DFT-HSE06 gives B4-type GaN with 16.7% of its cation sites occupied by Sc, columnar dopant ordering along the c axis (relaxed lattice, Ga40Sc8N48 simulation cell, single ferroelectric domain) (remark: not checked against measurements) a piezoelectric coefficient e33 of 1.17 C/m2, a piezoelectric coefficient e31 of -0.46 C/m2, a piezoelectric coefficient e15 of -0.28 C/m2 and a thin-film piezoelectric stress constant e31,f (clamped) of -0.86 C/m2. DFT-PBEsol predicts that orthorhombic Pca2₁ ZrO2 ((101) film with εxx = εyy = -2% in the film plane, monodomain, index 1 for the long axis, index 3 for the polarization direction relative to fluorite) (remark: not checked against measurements) has a piezoelectric coefficient e33 of -1.91 C/m2, a piezoelectric coefficient e31 of -1.41 C/m2, a piezoelectric coefficient e32 of -2.23 C/m2, a piezoelectric coefficient e15 of -0.24 C/m2 and a piezoelectric coefficient e24 of 0.74 C/m2.